First-principles data

| Compound | Case | Theory | Remark | Result |
|---|---|---|---|---|
| the reaction SiH(CH3)3* → Si(CH3)3* + H* on Mo(110) precovered with 10.7 F per nm² | 1.12 nm² cell | RPBE//rev-vdW-DF2 | the layer rearranges into a higher form than its reference, and a lower one may exist; the layer has a lower arrangement that the search missed | intrinsic activation energy of the surface step, from the adsorbed reactant 0.43 eV |
| H2O2* → OOH* + H* on Rh(111) already carrying 11.9 × 10¹⁴ O adatoms/cm² | slab cell with a surface area of 1.01 nm² | r2SCAN+rVV10//rev-vdW-DF2 | the same calculation in rev-vdW-DF2 missed its lab check on clean surfaces' barriers; the slab's lower magnetic state isn't used | intrinsic activation energy of the surface step, from the adsorbed reactant 1.19 eV; transition-state energy relative to the gas-phase reactant 0.28 eV |